harmonic transition-state theory on optB88-vdW//rev-vdW-DF2 gives the reaction CHC* → C2* + H* on Si/Ti-terminated C54-TiSi2(131) (axes a < b < c) (remark: the same calculation in rev-vdW-DF2 missed its lab check on barriers) a decadic logarithm of the forward rate coefficient in s⁻¹ at 200 °C of 3.7, a decadic logarithm of the forward rate coefficient in s⁻¹ at 300 °C of 5.3, a decadic logarithm of the forward rate coefficient in s⁻¹ at 400 °C of 6.5 and a log10 of the site-normalized backward rate constant in s⁻¹ at unit coverages, 300 °C of 6.2.
rev-vdW-DF2 predicts that C2 adsorbed on Rh(111) precovered with 3.0 CHC per nm² (1.01 nm² cell) has a minimum adsorbate–surface C–Rh distance of 1.99 angstrom and a carbon–carbon bond length in the adsorbate of 1.37 angstrom.
harmonic transition-state theory on r2SCAN+rVV10//rev-vdW-DF2 gives the reaction Si2H6* + F* → SiH3SiH2* + HF* on Si-terminated PtSi(011) (axes b < a < c) precovered with 5.1 F per nm² (supercell area of 1.58 nm²) (remark: the same calculation in rev-vdW-DF2 missed its lab check on clean surfaces' barriers; the surface itself rearranges; only an estimate, as no saddle converged) a log10 of the site-normalized backward rate constant in s⁻¹ at unit coverages, 300 °C of 1.5.
r²SCAN gives a Zn atom (bonded to 4 O; 3.46 Å from the defect) at interstitial H (charge -1; as H on metal; nearest metals In at 1.8 Å, In at 1.9 Å, Zn at 2.2 Å, Zn at 3.5 Å and In at 3.5 Å) in In-Zn-O in the amorphous phase (In:Zn at. ratio 5:1) (remark: such values missed their lab check; a learned potential made the glass; usually not the lowest form at this charge) a ⁶⁷Zn quadrupole coupling constant (C_Q) of -16.8 MHz and an asymmetry parameter η of the electric field gradient tensor of 0.76.
r2SCAN ΔSCF on r2SCAN+rVV10 geometries predicts that a C atom (in C7H9MgO3; bonded to H and 2 C; C-C 1.37 to 1.44 Å) of the adsorbed product of the step O-Mg(EtCp)* + O3 → O-Mg(EtCpO3)* (earlier: Mg(EtCp)2 binds at O-H and loses EtCp as EtCpH) on α-cristobalite SiO2(101) with 4.9 single silanols per nm² (coverage 0.61 per nm²) (remark: not checked against measurements; the product may have lower forms) has a core-level C 1s binding-energy shift (relative to C bonded to H, 2 C and Mg in gaseous Mg(EtCp)2, C-C 1.42 Å, C-Mg 2.32 Å) of 0.41 eV, an initial-state part of the C 1s shift (relative to C bonded to H, 2 C and Mg in gaseous Mg(EtCp)2, C-C 1.42 Å, C-Mg 2.32 Å) of 0.87 eV and a final-state (screening) part of the C 1s shift (relative to C bonded to H, 2 C and Mg in gaseous Mg(EtCp)2, C-C 1.42 Å, C-Mg 2.32 Å) of -0.46 eV.
HSE06-D3(BJ) on r2SCAN+rVV10 geometries predicts that a bilayer of GaSe-type GaInS2 (S-In-Ga-S from the bottom) on GaSe midway between AbbA BccB and AbbA CaaC stacking (bottom-up stacking notation, uppercase anions, strained into a commensurate 1×1 cell) (remark: not checked against measurements) has a potential step (top vacuum minus bottom vacuum) of 368.6 mV.
optB88-vdW//rev-vdW-DF2 gives the reaction Ir(hfac)(CO)2(g) + 4 H2O(g) → Ir(s) + CF3CHO(g) + 2 CO2(g) + 3 CO(g) + 5/2 H2(g) + 3 HF(g) (hfac: hexafluoroacetylacetonate) (remark: this method missed its lab check, putting depositions too far uphill) an E_elec(products) − E_elec(reactants) of 2.71 eV, a ΔG at 200 °C with each gas at 1 bar of -2.56 eV, a ΔG at 300 °C with each gas at 1 bar of -3.49 eV and a ΔG at 400 °C with each gas at 1 bar of -4.42 eV.
PBEsol ΔSCF on r2SCAN+rVV10 geometries gives a surface N atom (bonded to 2 H, and to O of the adsorbate; 1.2 Å above the adsorbate-free surface's top heavy atom) beside reacted atomic O (turned into H2NO (with NH2 from the slab, on Hf)) on aminated monoclinic HfO2(001) (bridging NH2: 3.8 nm⁻², bridging OH: 3.8 nm⁻²) (0.95 nm⁻² coverage) (remark: its lab check passed, but had no case like this; the surface is metastable, as it has a lower form; other products may be lower) a N 1s BE (vs. E_vac of the adsorbate-free surface, one-point calibration to experiment) of 404.65 eV.
G0W0@ωB97X-D3(BJ)//ωB97X-D3(BJ) predicts that gaseous TaEtCl4 (name: tetrachloro(ethyl)tantalum) (remark: not checked against measurements) has a negative of the energy of occupied level 13 relative to vacuum, counted from the highest, degenerate levels grouped of 14.5 eV, a negative of the energy of occupied level 14 relative to vacuum, counted from the highest, degenerate levels grouped of 15.4 eV, a negative of the energy of occupied level 15 relative to vacuum, counted from the highest, degenerate levels grouped of 16.1 eV, a negative of the energy of occupied level 16 relative to vacuum, counted from the highest, degenerate levels grouped of 20.7 eV, a negative of the energy of occupied level 17 relative to vacuum, counted from the highest, degenerate levels grouped of 24.5 eV and a negative of the energy of occupied level 18 relative to vacuum, counted from the highest, degenerate levels grouped of 24.6 eV.
r²SCAN predicts that Mg_Si-As_Si in 4H-SiC (4H polytype, charge -1, C1 symmetry, local vibrational mode: the 4th highest of 5, mostly of atoms other than the defect's Mg, in a phonon gap) (remark: its lab check passed, but had no case like this; the structure may be metastable in r2SCAN) has a vibrational frequency in the harmonic approximation of 705 cm^-1 and a harmonic mode frequency ω (defect Mg as ²⁶Mg instead of ²⁴Mg) of 703 cm^-1.
r2SCAN+rVV10 predicts that the etch step HBr(g) → Br (on 2 La) + H (on 1 OH) (HBr splitting its H-Br bond, starting over La and O) on hydroxylated hexagonal La2O3(0001), with 10.0 OH per nm² (cell area 1.20 nm²) (remark: the surface has many forms, and lower ones may exist; the surface is metastable, as it has a lower form; charges from the smooth valence density) has a Bader charge summed over all atoms from the incoming gas in the adsorbed-product configuration of -0.12 e.
r2SCAN ΔSCF on r2SCAN+rVV10 geometries gives a surface Ti atom (bonded to 5 O, and to O of the adsorbate; 1.3 Å below the adsorbate-free surface's top heavy atom; one of 2 alike) beside reacted HCOOH (split into CHO2 (on Ti) and H (on O)) on clean (110) face of TiO2 in the rutile structure (0.87 nm⁻² coverage) (remark: its calibration, in a metal, may not carry over; other products may be lower; less sure, as electrons probably drifted into a level that the hole pulls down; less sure for a transition metal in a compound) a Ti 2p3/2 BE (vs. E_vac of the adsorbate-free surface, one-point calibration to experiment) of 463.95 eV.
rev-vdW-DF2 predicts that Al(CH3)2 adsorbed on the Cl-precovered Al-terminated θ-CuAl2(001) surface (9.6 Cl atoms/nm²) (supercell area of 1.46 nm²) (remark: the surface itself rearranges; the layer rearranges into a lower form than its reference; the layer has a lower arrangement that the search missed; may include a further rebuilding of the surface) has a d_max(Al-C) within the adsorbate of 1.96 angstrom and a C-H bond length of the adsorbed species of 1.10 angstrom.
r2SCAN+rVV10 predicts that a polar Pca2_1 ZrO2(001) slab between the (110) faces of two molybdenum electrodes shorted together (8 cation planes thick, bcc Mo strained to fit the film, abrupt single-domain model, polarization counted from cubic fluorite, with 1 O added for each outermost cation at its top interface, polarized toward the top interface, at the interface that the polarization points away from) (remark: not checked against measurements) has a distance along the interface normal from the film's last cations to the 1st electrode layer of 2.79 angstrom, a buckling of the first electrode layer of 0.27 angstrom, an areal Bader charge density of the nearer half of the electrode of 3.04 e/nm², a mean Bader charge on the outermost oxygen atoms of the film of -1.25 e and a maximum height of the film's O atoms above its outermost cation plane of 1.49 angstrom.
r²SCAN gives the Fe_i defect in rhombohedral BaTiO3 a Bader charge of the Fe atom in charge state +4 of 1.65 e, a Bader charge of the Fe atom in charge state +3 of 1.46 e, a Bader charge of the Fe atom in charge state +2 of 1.18 e and a Bader charge of the Fe atom in charge state +1 of 0.93 e.
LAK + Landauer transport predicts that Mg substituting for Ru at the Σ3 (111)[1-10] symmetric tilt grain boundary in CsCl-type RuAl (1.62 solute atoms per nm²) (remark: the same calculation in r2SCAN missed its lab check on pure metals' clean boundaries; may not be converged) has an impurity-induced excess boundary resistance (resistance × area) of 0.17 fΩ m², a specific resistance of 1.70 fΩ m², an average probability of electron reflection of 70.1 % and a Landauer conductance per unit area of 0.4135 ×10¹⁵ S/m².